Simulation summary

formula	space group	case	experimental value	method	result
rhombohedral Sn3GeO6	#146	-	-	DFT-r2SCAN	formation energy per atom -1.62 eV/atom
monoclinic Ca3SiO6	#15	-	-	DFT-HSE06	calculated direct gap Eg^dir 5.84 eV
cubic IrVSi	#216	-	-	DFT-HSE06	calculated VBM–CBM gap 1.15 eV
monoclinic TiHf7ScN11	#8	-	-	DFT-r2SCAN	calculated density 10.62 g cm⁻³; energy relative to the most stable decomposition products 43 meV/atom; cohesive energy 7.18 eV/atom; DOS(EF) 0.16 per eV per atom
monoclinic TlGeCl3	#11	-	-	DFT-HSE06	calculated VBM–CBM gap 3.98 eV
monoclinic Ga4AuNa3Si8O24	#3	-	-	the study of doping limits (r²SCAN, against HSE06's band edges)	p-type doping limit above the VBM 0.17 eV; n-type doping limit below the conduction band minimum 4.71 eV
Ac3TlO	Pm-3m	(211) surface	-	r²SCAN+rVV10	surface energy per unit area 0.92 J m-2
triclinic Mo6LiNa3Se8	#2	-	-	DFT-r2SCAN	calculated density 5.85 g cm⁻³; energy relative to the most stable decomposition products -7 meV/atom; cohesive energy 4.14 eV/atom
rhombohedral Al3CoO6	#146	-	-	r²SCAN+U	modulus of rigidity 165 GPa; Young's modulus E 408 GPa
normal spinel SnMg2O4	-	-	density 4.864 g/cm³ (spinel, X-ray density)	DFT-r2SCAN	calculated density 4.90 g cm⁻³; energy relative to the most stable decomposition products 35 meV/atom; cohesive energy 5.04 eV/atom
monoclinic PdCa2CsSbO6	#15	-	-	r²SCAN+rVV10	average volume per atom 15.2 Å³/atom
tetragonal MgCu4O5	#87	-	-	r²SCAN+rVV10	average volume per atom 9.8 Å³/atom
monoclinic GaNa2IO6	#14	-	-	DFT-r2SCAN	calculated direct gap Eg^dir 1.86 eV
trigonal ZnCuThBaSi2	#156	-	-	DFT-PBEsol	calculated density 6.82 g cm⁻³; energy relative to the most stable decomposition products 51 meV/atom; DOS(EF) 0.80 per eV per atom
monoclinic GaFeO3	#11	-	-	r²SCAN+U	average volume per atom 10.8 Å³/atom
Mg2In12Sn10PTe23	Imm2	-	-	r²SCAN+rVV10	energy relative to the most stable decomposition products 59 meV/atom; DOS(EF) 0.33 per eV per atom